First-principles data

Q: What does HSE give for GaI5Na4 (C2/m, #12)?
A: The a-axis lattice constant is 15.31 Å, the lattice parameter b is 4.607 Å, the lattice constant c is 11.31 Å, the density is 3.808 g/cm3, the average nearest-neighbor distance is 3.249 Å and the lattice angle β of the conventional cell is 119.5 °.

Q: What does r²SCAN give for Ni7Sb (Fm-3m, #225)?
A: The near-Fermi-level density of states (DOS, window half-width ≈ 0.2 eV) is 1.118 states/eV per atom, the degree of spin polarisation around E_F is -63.55 % and the maximum atom-resolved spin moment is 0.848 μB.

Q: What does HSE12s give for Li2CdGeSe2Te2 (Aem2) (remark: doubtful: it includes the strain energy of another functional's geometry)?
A: The total-energy difference E − E(ordered Fmm2) is 113.7 meV atom⁻¹.

Q: What does r²SCAN give for MnSiTe4Tl2 (I-42m, #121)?
A: The polycrystalline shear modulus in the Voigt-Reuss-Hill approximation is 11.73 GPa, the VRH Young's modulus is 30.30 GPa, the maximum atom-resolved spin moment is 4.503 μB, the Hill-averaged Poisson ratio is 0.292, the polycrystalline longitudinal elastic wave velocity v_l is 2.475 km/s and the S-wave velocity of the polycrystalline material is 1.342 km/s.